Simulation summary

SiO2(101) (α-cristobalite, 4.9 single silanols/nm²), band of the skeletal bend at CH bonded to two C and Hf (mixed with the bend of CH bonded to two C and Hf; skeletal bend at HfH bonded to five C, N and O; the higher in wavenumber of 2 such; 2 modes per cell) at the reacting site after the step O-Hf(C5H5)(NMe2)2* → O-HfH(C5H5)(NMe2)* + MeN=CH2 (earlier: HfCp(NMe2)3 binds at O-H and loses NMe2 as HNMe2), 1.6 nm² cell by DFT-PBEsol (remark: not checked against measurements; the product may have lower forms) -> infrared intensity (per cell, field normal to the surface) 2.4 km/mol
otherwise H-covered Si(001)-2×1, band of the antisymmetric deformation of CH3 bonded to Si (2 modes per cell) at the reacting site after the step SiH3CH3(g) → SiH2CH3* + H* (at the two atoms of one dimer (bare Ge and bare Ge)), 2.4 nm² cell by DFT-PBEsol (remark: not checked against measurements; the product may have lower forms; rough, from few k-points) -> infrared intensity (per cell, summed over both in-plane directions) 25 km/mol